Fe<sub>4</sub>ZrP<sub>2</sub> [P4<sub>2</sub>/mnm, tetragonal] by r2SCAN => interband part of Im ε(ω) at a photon energy of 0.5 eV 75, interband part of Im ε(ω) at a photon energy of 0.75 eV 45, interband part of Im ε(ω) at a photon energy of 1 eV 38, interband part of Im ε(ω) at a photon energy of 1.25 eV 29, interband part of Im ε(ω) at a photon energy of 1.5 eV 24, interband part of Im ε(ω) at a photon energy of 2 eV 18
TlS<sub>2</sub>AtO<sub>8</sub> [C2/m, monoclinic] by HSE06 => calculated band gap 3.90 eV
sodium lutetium sulfide (NaLuS<sub>2</sub>) [R-3m, rhombohedral] by r2SCAN => average QTAIM atomic volume of Na 9.2 Å³, average QTAIM atomic volume of Lu 13.7 Å³, average QTAIM atomic volume of S 31.8 Å³
BAsO<sub>3</sub> [P-1, triclinic] by r2SCAN+rVV10 => magnitude of the As quadrupole coupling constant 215 MHz, As NQR frequency ν<sub>NQR</sub> (highest line) 108 MHz
(NH<sub>4</sub>)<sub>2</sub>Nd<sub>2</sub>(CO<sub>3</sub>)(C<sub>2</sub>O<sub>4</sub>)<sub>3</sub>·2H<sub>2</sub>O [P-1, triclinic] by r2SCAN+rVV10 => N 2p orbital occupancy per atom 4.2, VBM-referenced center of mass of the occupied N 2p partial DOS -7.32 eV, H 1s orbital occupancy per atom 0.4, VBM-referenced center of mass of the occupied H 1s partial DOS -7.43 eV, Nd 5d orbital occupancy per atom 1.2, VBM-referenced center of mass of the occupied Nd 5d partial DOS -3.82 eV
AgSr<sub>5</sub>Ba [P2<sub>1</sub>/m, monoclinic] by r2SCAN => DOS(E<sub>F</sub>) 0.90 per eV per atom
Y6As3PSe2 [C2/m] by r2SCAN => average QTAIM atomic volume of Y 15.6 Å³, average QTAIM atomic volume of As 33.1 Å³, average QTAIM atomic volume of P 32.1 Å³, average QTAIM atomic volume of Se 32.2 Å³
Pt<sub>2</sub>YGeSi [P4/nmm, tetragonal] by r2SCAN => closest Pt–Si contact distance 2.34 angstrom, closest Pt–Ge contact distance 2.53 angstrom, closest Y–Pt contact distance 3.19 angstrom